First-principles data

polar orthorhombic (Pca21) HfO2 with La on 6.25% of the cation sites and compensating vacancies on 1.56% of the O sites, clamped to the polar phase's (111) plane at +2% biaxial strain, in its own lowest orientation, one quasi-random Hf30La2O63 cell by DFT (r2SCAN) (remark: not checked against measurements) => relative energy with respect to the ferroelectric Pca2_1 film 0.0 meV per formula unit
monoclinic (P21/c) HfO2 with Sc on 6.25% of the cation sites and compensating vacancies on 1.56% of the O sites, clamped to the polar phase's (001) plane at +2% biaxial strain, in its own lowest orientation, one quasi-random Hf30Sc2O63 cell by DFT (r2SCAN) (remark: not checked against measurements) => relative energy with respect to the ferroelectric Pca2_1 film -94.5 meV per formula unit
ZrO2:Ti (Pca2₁, Ti on 12.5% of cation sites), in-plane lattice fixed to the polar phase's (001) plane at -2% biaxial strain, most stable orientation of this phase, one Zr28Ti4O64 special quasirandom structure by r2SCAN+rVV10 (remark: not checked against measurements) => relative energy with respect to the ferroelectric Pca2_1 film -14.1 meV per formula unit
antipolar Pbca phase of HfO2 with 6.25% Sn substitution on the cation sublattice, in-plane lattice fixed to the polar phase's (111) plane at +2% biaxial strain, most stable orientation of this phase, one Hf30Sn2O64 special quasirandom structure by DFT (LDA) (remark: not checked against measurements) => relative energy with respect to the ferroelectric Pca2_1 film -4.6 meV per formula unit
HfO2 (Pbcn, SG 60) with lutetium at 6.25% of cation sites, charge neutrality being kept by oxygen vacancies at 1.56% of oxygen sites, in-plane lattice fixed to the polar phase's (001) plane at -2% biaxial strain, most stable orientation of this phase, one Hf30Lu2O63 special quasirandom structure by HSE06 on r2SCAN+rVV10 geometries (remark: not checked against measurements) => relative energy with respect to the ferroelectric Pca2_1 film -12.5 meV per formula unit
vacancy-compensated Gd-doped HfO2 in the antipolar Pbca structure, 6.25% Gd on cation sites, 1.56% V_O on O sites, in-plane lattice fixed to the polar phase's (001) plane at +1% biaxial strain, most stable orientation of this phase, one Hf30Gd2O63 special quasirandom structure by HSE06 on r2SCAN+rVV10 geometries (remark: not checked against measurements) => relative energy with respect to the ferroelectric Pca2_1 film -9.9 meV per formula unit
Ce-doped t-ZrO2 (P42/nmc, 12.5% Ce on cation sites), in-plane lattice fixed to the polar phase's (111) plane at +2% biaxial strain, most stable orientation of this phase, one Zr28Ce4O64 special quasirandom structure by DFT-PBEsol (remark: the same calculation in r2SCAN+rVV10 missed its lab check; the tetragonal cell is distorted, and is tetragonal only on average) => relative energy with respect to the ferroelectric Pca2_1 film -0.9 meV per formula unit
polar orthorhombic (Pca21) ZrO2 with La on 6.25% of the cation sites and compensating vacancies on 1.56% of the O sites, clamped to the polar phase's (111) plane at -1% biaxial strain, in its own lowest orientation, one quasi-random Zr30La2O63 cell by r2SCAN+rVV10 (remark: not checked against measurements) => relative energy with respect to the ferroelectric Pca2_1 film 0.0 meV per formula unit
beryllium-doped ZrO2 in the polar Pca2_1 phase, Be on 3.12% of cation sites with compensating V_O on 1.56% of O sites, in-plane lattice fixed to the polar phase's (001) plane at 0% biaxial strain, most stable orientation of this phase, one Zr31BeO63 special quasirandom structure by DFT (r2SCAN) (remark: not checked against measurements) => relative energy with respect to the ferroelectric Pca2_1 film 0.1 meV per formula unit
ZrO2 with the monoclinic P21/c structure, Ba acceptors on 6.25% of the cation sublattice, O-site vacancies (3.12%) providing charge compensation, in-plane lattice fixed to the polar phase's (001) plane at 0% biaxial strain, most stable orientation of this phase, one Zr30Ba2O62 special quasirandom structure by r2SCAN+rVV10 (remark: not checked against measurements) => relative energy with respect to the ferroelectric Pca2_1 film -9.0 meV per formula unit
polar orthorhombic (Pca21) HfO2, clamped to the polar phase's (101) plane at +3% biaxial strain, in its own lowest orientation by r2SCAN+rVV10 (remark: not checked against measurements) => relative energy with respect to the ferroelectric Pca2_1 film 0.0 meV per formula unit
Y,Ta co-doped antipolar orthorhombic Pbca Hf0.5Zr0.5O2 with 6.25% Y and 6.25% Ta on the cation sites, in-plane lattice fixed to the polar phase's (001) plane at +2% biaxial strain, most stable orientation of this phase, one Hf14Zr14Y2Ta2O64 special quasirandom structure by HSE06 on r2SCAN+rVV10 geometries (remark: not checked against measurements) => relative energy with respect to the ferroelectric Pca2_1 film -9.7 meV per formula unit
vacancy-compensated Mg-doped ZrO2 in the antipolar Pbca structure, 6.25% Mg on cation sites, 3.12% V_O on O sites, in-plane lattice fixed to the polar phase's (001) plane at 0% biaxial strain, most stable orientation of this phase, one Zr30Mg2O62 special quasirandom structure by HSE06 on r2SCAN+rVV10 geometries (remark: not checked against measurements; the polar phase is strongly distorted) => relative energy with respect to the ferroelectric Pca2_1 film -1.8 meV per formula unit
Ce-doped t-HfO2 (P42/nmc, 12.5% Ce on cation sites), in-plane lattice fixed to the polar phase's (001) plane at +2% biaxial strain, most stable orientation of this phase, one Hf28Ce4O64 special quasirandom structure by r2SCAN+rVV10 (remark: this method missed its lab check; the tetragonal cell is distorted, and is tetragonal only on average) => relative energy with respect to the ferroelectric Pca2_1 film 6.8 meV per formula unit
tetragonal (P42/nmc) ZrO2 with La on 12.5% of the cation sites and compensating vacancies on 3.12% of the O sites, clamped to the polar phase's (111) plane at 0% biaxial strain, in its own lowest orientation, one quasi-random Zr28La4O62 cell by DFT-PBEsol (remark: the same calculation in r2SCAN+rVV10 missed its lab check; the polar phase is strongly distorted) => relative energy with respect to the ferroelectric Pca2_1 film -28.8 meV per formula unit
tetragonal ZrO2 (P42/nmc), +1% biaxial strain relative to the polar phase's (101) plane, lowest-energy orientation for this phase by HSE06 on r2SCAN+rVV10 geometries (remark: the same calculation in r2SCAN+rVV10 missed its lab check) => relative energy with respect to the ferroelectric Pca2_1 film 28.8 meV per formula unit
scandium-doped Hf0.5Zr0.5O2 in the polar Pca2_1 phase, Sc on 12.5% of cation sites with compensating V_O on 3.12% of O sites, in-plane lattice fixed to the polar phase's (111) plane at -2% biaxial strain, most stable orientation of this phase, one Hf14Zr14Sc4O62 special quasirandom structure by DFT (LDA) (remark: not checked against measurements; the polar phase is strongly distorted; the best-oriented polar phase is strongly distorted) => relative energy with respect to the ferroelectric Pca2_1 film -0.2 meV per formula unit
calcium-doped Hf0.5Zr0.5O2 in the polar Pca2_1 phase, Ca on 6.25% of cation sites with compensating V_O on 3.12% of O sites, in-plane lattice fixed to the polar phase's (001) plane at 0% biaxial strain, most stable orientation of this phase, one Hf15Zr15Ca2O62 special quasirandom structure by DFT (LDA) (remark: not checked against measurements) => relative energy with respect to the ferroelectric Pca2_1 film 0.0 meV per formula unit
antipolar orthorhombic (Pbca) HfO2 with Mg on 6.25% of the cation sites and compensating vacancies on 3.12% of the O sites, clamped to the polar phase's (111) plane at 0% biaxial strain, in its own lowest orientation, one quasi-random Hf30Mg2O62 cell by DFT (r2SCAN) (remark: not checked against measurements) => relative energy with respect to the ferroelectric Pca2_1 film -7.7 meV per formula unit